Simulation summary

Crystal	Symmetry	Method	Result
Fe3Ir4	I4/mmm	r2SCAN	resistivity–mean free path product along the worst axis 20.2 ×10⁻¹⁶ Ω m²; spin polarization of the current 3 %
Ce2PuO4Te	P4/mmm	r²SCAN+U	resistivity–mean free path product along the worst axis 339 ×10⁻¹⁶ Ω m²; spin polarization of the current 100 %
LaAgAl6	P4/mmm	r2SCAN	resistivity–mean free path product along the worst axis 34.4 ×10⁻¹⁶ Ω m²
V2MoGe6	C222	r2SCAN	resistivity–mean free path product along the worst axis 48.1 ×10⁻¹⁶ Ω m²
ZrCrPt6	P4/mmm	r2SCAN	resistivity–mean free path product along the worst axis 33.1 ×10⁻¹⁶ Ω m²
ScZr	Cmcm	r2SCAN	resistivity–mean free path product along the worst axis 18.3 ×10⁻¹⁶ Ω m²
Y3Cu2In3	P-62m	r2SCAN	resistivity–mean free path product along the worst axis 26.0 ×10⁻¹⁶ Ω m²
CaMg2Rh2	P4/mbm	r2SCAN	resistivity–mean free path product along the worst axis 22.9 ×10⁻¹⁶ Ω m²
HfZrPt	Fmmm	r2SCAN	resistivity–mean free path product along the worst axis 19.8 ×10⁻¹⁶ Ω m²; spin polarization of the current 6 %
Y6GeSi2Te3	C2/m	r²SCAN+rVV10	resistivity–mean free path product along the worst axis 89.4 ×10⁻¹⁶ Ω m²
PdPb2	I4/mcm	r2SCAN	resistivity–mean free path product along the worst axis 14.0 ×10⁻¹⁶ Ω m²
La2Fe2C2N	C2/m	r2SCAN	resistivity–mean free path product along the worst axis 69.5 ×10⁻¹⁶ Ω m²